MgK2ZnH4F2 (space group I4/mmm, No. 139); PBEsol; cell volume per atom: 12.4 Å³/atom